Simulation summary

1. C$_{18}$H$_{10}$F$_2$N$_2$O$_4$ (space group P$\bar{1}$, No. 2): optB86b-vdW (remark: doubtful: it includes the strain energy of another functional's geometry) enthalpy of formation -0.28 eV per atom
2. EuZnSbF (space group P4/nmm, No. 129): PBEsol enthalpy of formation -1.73 eV per atom
3. Pb5Se4Te (space group R3m): AM05 (remark: doubtful: it includes the strain energy of another functional's geometry) enthalpy of formation -0.41 eV per atom
4. PuCl3 (space group P63/m): SCAN+rVV10 (remark: doubtful: it includes the strain energy of another functional's geometry) enthalpy of formation -2.35 eV per atom; vs measured: formation enthalpy -959.8 kJ/mol (298 K)
5. Cu2Bi2SnO4SeS (space group Cmcm): MACE-MPA-0 (machine-learned potential) enthalpy of formation -0.93 eV per atom
6. CaLu$_2$O$_4$ (space group Fd$\bar{3}$m, No. 227): HSE06 enthalpy of formation -3.47 eV per atom
7. CeIrCoSi$_2$ (space group C2, No. 5): PBEsol enthalpy of formation -0.93 eV per atom
8. Mg$_4$AuCu$_2$Al (space group C2/m, No. 12): PET-OMat-S (machine-learned potential) (remark: doubtful) enthalpy of formation -0.20 eV per atom